{"formula": "Li5MgZnAs3", "sg": "P3m1", "xc": "DFT (r2SCAN)", "heat of formation [eV per atom]": -0.77}
{"formula": "RbBa3O2", "sg": "P2_1/m, monoclinic", "xc": "DFT (r2SCAN)", "spectral width of the transparent region above the lowest plasmon frequency [eV]": 1.73, "photon-energy span of the hyperbolic band [eV]": 0.00, "CIE 1976 a,b chroma": 76, "CIELAB L*": 57, "color coordinate a*": 24, "CIE 1976 colour parameter b*": 73}
{"formula": "Bi2HfO4Se", "sg": "P2_1/c, monoclinic", "xc": "hybrid DFT (HSE06)", "calculated energy band gap [eV]": 1.60}
{"formula": "NaAs", "sg": "Immm, orthorhombic", "xc": "r²SCAN, for the best-conducting or the mean polarisation", "lowest plasmon energy for the electric field along the most conductive direction or averaged over directions [eV]": 4.73}
{"formula": "LiCa3Al6O12", "sg": "P6_3mc, hexagonal", "xc": "DFT (r2SCAN)", "compression modulus [GPa]": 49}
{"formula": "CaCu5-type YCu5", "sg": "P6/mmm, hexagonal", "xc": "DFT-PBEsol", "electrical resistivity at 300 K [uOhm cm]": 9.5}
{"formula": "lead sesquioxide", "sg": "Pnma, orthorhombic", "xc": "hybrid DFT (HSE06)", "heat of formation [eV per atom]": -0.85, "experiment": "Pb2O3 (P21/c): formation enthalpy -491.7 kJ/mol (298 K)"}
{"formula": "cubic perovskite cesium cadmium bromide", "sg": "Pm-3m, cubic", "case": "(210) slab", "xc": "r²SCAN+rVV10", "specific surface energy [J/m^2]": 0.29}
{"formula": "Mn3FeNi6", "sg": "Cm, monoclinic", "xc": "DFT (r2SCAN)", "calculated density [g cm⁻³]": 8.11, "energy relative to the most stable decomposition products [meV per atom]": 64, "cohesive energy per atom [eV per atom]": 4.39, "N(EF) [per eV per atom]": 0.54}
{"formula": "BaTa2O6", "sg": "P-31m", "xc": "r²SCANh, of the electrons alone, at long wavelengths", "Δn": 0.222, "refractive index": 1.887}
{"formula": "PtBe4Al", "sg": "P-6m2", "xc": "DFT (r2SCAN)", "calculated density [g cm⁻³]": 6.50, "energy relative to the most stable decomposition products [meV per atom]": 122, "cohesive energy per atom [eV per atom]": 4.44, "N(EF) [per eV per atom]": 0.12}
{"formula": "WMoC2", "sg": "P-6m2", "xc": "DFT (r2SCAN)", "heat of formation [eV per atom]": -0.17}
{"formula": "Na4YSb3Se8", "sg": "R-3m", "case": "(11-20) surface", "xc": "DFT (r2SCAN)", "specific surface energy [J/m^2]": 0.39}
{"formula": "SrBiTi2O6", "sg": "Fm-3m, cubic", "xc": "DFT (r2SCAN)", "calculated density [g cm⁻³]": 6.73, "energy relative to the most stable decomposition products [meV per atom]": 167, "cohesive energy per atom [eV per atom]": 5.83, "N(EF) [per eV per atom]": 0.42}
{"formula": "alpha-PbO2-type magnesium fluoride", "xc": "hybrid DFT (HSE06)", "calculated minimum direct band gap [eV]": 9.58, "calculated density [g cm⁻³]": 3.19, "energy relative to the most stable decomposition products [meV per atom]": 9, "experiment": "MgF2 (P42/mnm): optical gap 11.8 eV (single crystal), density 3.18 g/cm³ (Irtran 1)"}
{"formula": "LuVRh2SbAs", "sg": "P-4m2, tetragonal", "case": "temperature: 300", "xc": "Boltzmann equation in PET-MAD, on a structure that the potential relaxed and DFT didn't", "wave-like tunneling fraction of κL at 300 K from the Boltzmann transport equation with a machine learning potential [%]": 1.35, "relative contribution of four-phonon processes to the scattering of heat-carrying modes at 300 K, from the Boltzmann transport equation with a machine-learned potential [%]": 3.4, "thermal-conductivity-weighted median phonon mean free path at 300 K from the BTE with a machine-learning interatomic potential [nm]": 51.9, "a-axis lattice thermal conductivity at 300 K (BTE, machine-learned potential) [W/(m·K)]": 7.24, "κL along b at 300 K (BTE, MLIP) [W/(m·K)]": 7.24, "lattice thermal conductivity along the c axis at 300 K (BTE, MLIP) [W/(m·K)]": 5.69}
{"formula": "Ti2PoO6", "sg": "Pbcn, orthorhombic", "xc": "r²SCANh", "high-frequency dielectric constant": 6.56, "minimum optical phonon frequency at q = 0 [cm-1]": 40, "highest optical phonon frequency for q → 0 including the nonanalytic term [cm-1]": 868}
{"formula": "nickel(III) oxide", "sg": "Fddd, orthorhombic", "case": "double counting: following, bands: r2scan, kelvin: 600, wavelength: 633", "xc": "r²SCAN+DMFT at 600 K with no U on the anions", "R(633 nm) from DMFT [%]": 32, "optical absorption coefficient α at λ = 633 nm (DMFT) [per μm]": 27.1, "optical absorption edge of the insulator at α = 5 μm⁻¹ from dynamical mean-field theory [eV]": 0.6, "solar absorptance αs of a 200 nm thick film (DMFT) [%]": 97}
{"formula": "Al35Si2Sb35", "sg": "P31m, trigonal", "xc": "r²SCAN+rVV10", "net magnetic moment μ [μ_B/atom]": 0.00}
{"formula": "DyMg2Zn", "sg": "F-43m, cubic", "xc": "DFT (r2SCAN)", "heat of formation [eV per atom]": -0.20}
{"formula": "Rb2Ba2SbP", "sg": "P-6m2, hexagonal", "xc": "DFT (r2SCAN)", "compression modulus [GPa]": 26}
{"formula": "LaPt4Cu", "sg": "P-6m2, hexagonal", "xc": "DFT (r2SCAN)", "compression modulus [GPa]": 179}
{"formula": "CaV2O4", "sg": "P2_1/c, monoclinic", "case": "double counting: following, bands: pbesol, kelvin: 600", "xc": "PBEsol+DMFT at 600 K", "proportion of states on the magnetic ions at the poorer edge of the DMFT band gap, defined as 0 if the gap is absent or set by a broad band [%]": 88}
{"formula": "Sc6RhN4", "sg": "I4/mmm, tetragonal", "case": "(112) slab", "xc": "DFT (r2SCAN)", "work function [eV]": 2.90}